Boron displaced off-center from the aluminum lattice site in CuAl2 in I4/mcm was studied in DFT-r2SCAN (remark: not checked against measurements), where its formation energy relative to that of B's most stable site (extreme Cu-rich limit, where a native defect costs no energy) equals 0.45 eV, its formation energy relative to that of B's most stable site (extreme Al-rich limit, where a native defect costs no energy) equals 1.10 eV and its formation energy relative to that of B's most stable site (chemical potentials midway between their two extremes) equals 0.67 eV.
homoatomic Rh adatoms on the rhodium (211) surface (A = 1.07 nm²) was studied in optB88-vdW//rev-vdW-DF2 (remark: not checked against measurements), where its mean formation energy per adsorbate (0.9 per nm², against Rh(s)) equals 0.38 eV, its mean formation energy per adsorbate (5.6 per nm², against Rh(s)) equals 0.02 eV, its mean formation energy per adsorbate (11.2 per nm², against Rh(s)) equals 0.02 eV and its mean formation energy per adsorbate (16.9 per nm², against Rh(s)) equals 0.02 eV.
Within DFT-PBEsol, Y-doped rutile TiO2 with 2 Y replacing Ti and 1 O vacancy per 8 formula units (lowest-energy configuration found, (110) film epitaxially strained to RuO2, space group Cm, axes of the ideal rutile cell with a ≤ b) (remark: not checked against measurements; the rutile cell is partly reconstructed; for one orientation of the dopants; the cell is polar, so this may be a frozen ferroelectric's response; undoped rutile TiO2 comes out much too soft; includes local shifts around the defects) is found to have an ionic polarization from formal charges of 2.1 μC/cm².
One Ne atom in amorphous Si2N2O was studied in transition-state theory on rev-vdW-DF2 on r²SCAN+rVV10 geometries (remark: not checked against measurements; a learned potential made the glass; uncertain by an order of magnitude or more; a real film may be far more permeable), where its log10 of the permeability in mol/(m s Pa) (dilute gas, 25 °C, median over 5 cells) equals -46.8, its log10 of the permeability in mol/(m s Pa) (dilute gas, 200 °C, median over 5 cells) equals -34.6, its log10 of the permeability in mol/(m s Pa) (dilute gas, 400 °C, median over 5 cells) equals -28.5 and its log10 of the permeability in mol/(m s Pa) (dilute gas, 900 °C, median over 5 cells) equals -22.2.
A Zn atom (bonded to 4 O; 3.50 Å from the defect) (the lower in coupling of 2 such) at an O vacancy holding one H (charge -1; as H on metal; the missing O was bonded to 3 Ga; nearest metals Ga at 1.4 Å, In at 2.1 Å, Zn at 2.4 Å, Ga at 3.3 Å and Ga at 3.4 Å) in amorphous In-Ga-Zn oxide (In:Ga:Zn = 1:3:2) was studied in HSE06 on r²SCAN geometries (remark: such values missed their lab check; a learned potential made the glass; metals trap two of the electrons, and in HSE06 such forms are almost never as stable as charge +1), where its quadrupole coupling C_Q of ⁶⁷Zn equals 14.7 MHz.
the generalized stacking fault at half of the 1/6[11-2] displacement on (111) in a random fcc Cu0.833Al0.167 alloy (no solute enrichment or depletion) was studied in RPBE on r²SCAN geometries (remark: not checked against measurements), where its generalized stacking fault energy equals 126 mJ/m².
Within rev-vdW-DF2, the surface reaction MoOF_ads → MoF_ads + O_ads on single-crystal Mo(110) (remark: this method missed its lab check) is found to have an activation barrier from the adsorbed reactant of 0.67 eV.
An ordered monolayer of the thiol C12H26S (R-SH → RS* + H*, R = dodecyl, H* on a surface anion) on uncoated Cu2O(111) substrate (areal density 3.23 nm⁻², 1-molecule supercell) was studied in rev-vdW-DF2 (remark: not checked against measurements; a non-stoichiometric surface may be more stable; includes a rearrangement of the surface), where its reaction energy per molecule (from the uncoated surface and the gas, negative if favourable) equals -2.58 eV and its reaction energy per area (from the uncoated surface and the gas, negative if favourable) equals -8.3 eV/nm².
the gas-phase ion-pair formation e⁻ + HfEtCl3 → HfEtCl2⁺ (rearranged) + Cl⁻ + e⁻ was studied in ωB97M-V//ωB97X-D3(BJ) (remark: not checked against measurements), where its thermochemical threshold energy at 0 K equals 8.57 eV.
Within DFT-r2SCAN, a Zn atom (with a share of the trapped electrons; neighbours O at 1.95, 1.99 and 2.07 Å; nearest metal In at 2.67 Å; 1.75 Å from the defect) at an O vacancy holding one H (charge -1; as H on metal; the missing O was bonded to 3 Ga; nearest metals In at 1.6 Å, Zn at 1.7 Å, In at 2.6 Å, Ga at 2.7 Å and Zn at 3.9 Å) in a-In–Ga–Zn–O with cation ratio In:Ga:Zn = 1:2:1 (remark: such values missed their lab check; a learned potential made the glass; metals trap two of the electrons, and in HSE06 such forms are almost never as stable as charge +1) is found to have a quadrupole coupling C_Q of ⁶⁷Zn of 16.7 MHz and a field-gradient asymmetry η of 0.27.
Within r²SCAN-D4//ωB97X-D3(BJ), the gas-phase dissociative electron attachment e⁻ + iPrNH2 → CH3CHNH2⁻ + CH3 (parent molecule: isopropylamine) (remark: not checked against measurements) is found to have a thermochemical threshold energy at 0 K of 3.71 eV.
the reaction SiH3Cl* → SiH2Cl* + H* on Si-terminated Mo3Si(110) was studied in rev-vdW-DF2 (remark: not checked against measurements), where its reaction energy (each species adsorbed separately) equals 0.25 eV.
Within r²SCAN+rVV10, the etch step (*N)3Si(NH2) + H2O(g) → (*N)3Si(OH) + NH3(g) (H2O replacing NH2) on a-Si3N4 surface at coverages of 4.3 nm⁻² for NH2 and 4.3 nm⁻² for NH (four-coordinate Si site, Si-N = 1.73/1.73/1.79/1.79 Å in the initial state, 1.73 Å bond dissociates, 1.16 nm² periodic cell) (remark: its edge-sharing tetrahedra may be unusually reactive; one patch of a glass that a learned potential made; one site of one small amorphous model; the surface is metastable, as it has a lower form) is found to have a length of the new Si-O bond in the product of 1.65 Å.
Within RPBE on r²SCAN geometries, Li migration by the vacancy mechanism in TaC in Fm-3m (on Ta's site, paired with a vacancy of Ta) (remark: not checked against measurements; the lowest pair isn't fully relaxed; activation energies built on it missed their lab check) is found to have a migration barrier (in all three dimensions) of 4.53 eV and a top of the highest hop in which the guest moves (above the lowest guest-vacancy pair) of 1.94 eV.
SiH3N(C(CH3)(NCH(CH3)2))(CH(CH3)2) adsorbed at the CoSi(100) facet with mixed cobalt and silicon termination was studied in rev-vdW-DF2 (remark: this method missed its lab check on binding energies; some starts fell apart, so it may be short-lived), where its harmonic free energy of adsorption at 10 Pa (200 °C) equals -0.94 eV, its harmonic free energy of adsorption at 10 Pa (300 °C) equals -0.62 eV and its harmonic free energy of adsorption at 10 Pa (400 °C) equals -0.29 eV.
Within DFT-r2SCAN, an O atom (bonded to 3 In; 2.90 Å from the defect) at an O vacancy (charge +2; the missing O was bonded to 4 In; nearest metals In at 2.3 Å, In at 2.5 Å, In at 2.6 Å, In at 2.7 Å and Zn at 3.2 Å) in amorphous In-Zn oxide (In:Zn = 5:1) (remark: not checked against measurements; a learned potential made the glass; without the cell's charged background, about 0.2 eV higher per unit of positive charge; with the core hole its sign may differ) is found to have an initial-state O 1s binding-energy shift (relative to its element's mean in the defect-free film) of 0.19 eV and an initial-state O 1s binding-energy shift (relative to the same atom without the defect) of 0.21 eV.
Within HISS + transition-state theory with a kT/h prefactor, an O vacancy near the interface of amorphous HfO2 on amorphous In3GaZn2O8 (0.5 Å into the amorphous In3GaZn2O8 from interface 1, total charge +2, reaction: H in the O vacancy + H on a nearby anion → the vacancy + H2) (remark: one path at one site in one model; the reactants have a lower arrangement; not checked against measurements) is found to have a log10 of the zero-point-corrected forward rate per second (at 125 °C) of 2.0 and a log10 of the zero-point-corrected forward rate per second (at 400 °C) of 6.7.
Within DFT-r2SCAN, an O atom (bonded to 2 Ga and 1 Zn; 2.75 Å from the defect) at an O vacancy holding two H (charge +2; as one H on metal and a hydroxyl; the missing O was bonded to 3 Ga; nearest metals Ga at 1.6 Å, Ga at 2.0 Å, Ga at 2.3 Å, Zn at 3.1 Å and Ga at 3.2 Å) in amorphous gallium zinc oxide with an atomic Ga:Zn ratio of 2:1 (remark: not checked against measurements; a learned potential made the glass; without the cell's charged background, about 0.2 eV higher per unit of positive charge; with the core hole its sign may differ) is found to have an initial-state O 1s binding-energy shift (relative to its element's mean in the defect-free film) of -0.03 eV and an initial-state O 1s binding-energy shift (relative to the same atom without the defect) of 0.05 eV.
Within DD-PBE0 on HSE06 geometries, an Al substitutional on Zr (Al_Zr) in monoclinic ZrO2 in P2_1/c (charge +1, spin 1, about C1 symmetry, nucleus: O with 1 Al at 2.10 Å and 2 Zr at 2.28 to 2.41 Å, with the most spin) (remark: a lower, rearranged state exists) is found to have an isotropic ¹⁷O hyperfine coupling a of -24.6 MHz, an axial ¹⁷O hyperfine coupling b (A∥ = a + 2b) of -62.3 MHz, a quadrupole coupling eQVzz/h of ¹⁷O of -13.9 MHz and a net spin on the atom (in its Voronoi cell) of 0.900 electrons.
the dissociative attachment of a free electron to IrH2F (gas phase, products IrHF⁻ and H) was studied in CCSD(T)//ωB97X-D3(BJ) (remark: not checked against measurements), where its thermochemical threshold energy at 0 K equals 0.56 eV.
interstitial chlorine in low-density amorphous InGaZnO4 (5.53 g/cm³) (at a site where it rests at charge -1 as a chloride ion, with Cl bonded to Zn at 2.32 Å, Fermi level at the conduction band minimum, against ½Cl2) was studied in DD-PBE0 (remark: a learned potential made the glass; not checked against measurements; one site in one model), where its formation energy (charge -1) equals -1.66 eV.
Within DFT-r2SCAN, an In atom (bonded to 6 O at 2.05 to 2.45 Å) in a-In–Ga–Zn–O with cation ratio In:Ga:Zn = 2:1:1 (quenched, defect-free, sample ID 3) (remark: such values missed their lab check, which had only other elements; a learned potential made the glass) is found to have a quadrupole coupling C_Q of ¹¹⁵In of 316 MHz and a field-gradient asymmetry η of 0.82.
Within transition-state theory on rev-vdW-DF2//r²SCAN+rVV10, the reaction C2H5O* + H2O → EtOH + OH* at a full inhibitor layer of ethanol (bound by EtOH → C2H5O* + ½ H2; 4.7 per nm²) on clean copper (111) surface (10 Pa gas pressure, 1.48 nm² cell) (remark: r2SCAN+rVV10 missed its lab check on layers' densities and losses) is found to have a log10 of the reverse rate constant in s⁻¹ (250 °C) of 11.4, a Arrhenius activation energy of desorption of the gaseous product (250 °C) of 0.62 eV, a log10 of the rate constant of desorption of the gaseous product in s⁻¹ (250 °C) of 11.1 and a log10 of the reaction probability per collision (250 °C) of -2.7.
Sc-doped polar orthorhombic Hf0.5Zr0.5O2 (Pca2₁) with Sc on 6.25% of cation sites and charge-compensating vacancies on 1.56% of O sites (ε_biax = +1%, (111) film, one Hf15Zr15Sc2O63 SQS, monodomain, axes: 1 long, 3 along P (P = 0 in fluorite)) was studied in r²SCAN+rVV10, where its clamped-ion piezoelectric constant e33 equals 0.60 C/m², its internal-strain part of the piezoelectric constant e33 equals -1.76 C/m² and its clamped-ion elastic constant C33 equals 425 GPa.
Within LAK, LuAg4 in I4/m (r²SCAN geometry) is found to have a product ρλ of resistivity and mean free path (constant mean free path, along a) of 16.4 ×10⁻¹⁶ Ω m², a product ρλ of resistivity and mean free path (constant mean free path, along c) of 14.5 ×10⁻¹⁶ Ω m² and a product ρλ of resistivity and mean free path (constant mean free path, from the conductivity's mean over directions) of 15.7 ×10⁻¹⁶ Ω m².
A C atom (bonded to 2 H, and to 3 Ir of the surface) of intact adsorbed CH2 on Ir(111)-(2×2)-O (θ = 1/4, fcc sites) (areal coverage of 0.98 per square nanometer) was studied in PBEsol ΔSCF on r²SCAN+rVV10 geometries (remark: partly dissociated, with a bond stretched by over 18%; at best metastable, as a reacted form is lower), where its core-level C 1s binding energy (from the Fermi level, calibrated to one measured line) equals 284.43 eV.
Within r²SCAN+rVV10, HexSH adsorbed on bare monoclinic WO3(001) (coverage 0.92 × 10¹⁴ cm⁻², molecular state) (remark: not checked against measurements) is found to have an adsorption energy (negative if bound) of -1.44 eV.
Within rev-vdW-DF2//r²SCAN+rVV10, Hf(NMe2)4 adsorbed on chlorinated monoclinic HfO2(-111), with 2.3 terminal Cl and 6.9 bridging Cl per nm² (coverage 0.76 × 10¹⁴ cm⁻², molecular state) (remark: not checked against measurements) is found to have an adsorption energy (negative if bound) of -0.62 eV.
the gas-phase reaction Ru(EtCp)Me(CO)2 + NH3 → RuMe(NH2)(CO)2 + EtCpH was studied in ωB97M(2)//PBE0-D3(BJ) (remark: not checked against measurements; the saddle lies below the separated products; the barrier from the reactants' complex may be much higher), where its activation enthalpy at 298 K (one step, from separated reactants) equals 174.4 kJ/mol.
Within PBE0-D3(BJ) on r²SCAN+rVV10 geometries, one H2O molecule in amorphous SiOCN with 11% H (modelled as Si40O40N18C10H14) (at one cell's lowest site, centred 1.97 Å from the nearest atom of the undisturbed glass, closest contact H to O 1.88 Å) (remark: not checked against measurements; the glass is a bond-switching model; for the intact gas, which may also react with the glass) is found to have a solution energy (from the free gas, negative if bound) of -0.77 eV.
the N_O defect in a-In-Ga-O (In/Ga = 3/1) (O site with Ga–O = 1.97 Å and In–O = 2.12, 2.19, 2.32 Å before defect formation) was studied in DFT-HSE06 (remark: a learned potential made the glass; not checked against measurements, and a related check on crystals missed; a single hole may be bound too weakly; one site in one model), where its effective correlation energy U equals 0.07 eV.
O⁺ fragment ion production via e⁻ + CrOBr2 → CrBr2 + O⁺ + 2e⁻ in the gas phase was studied in ωB97M-V//ωB97X-D3(BJ) (remark: not checked against measurements; unsure, as CCSD(T) disagrees), where its thermochemical threshold energy at 0 K equals 18.12 eV.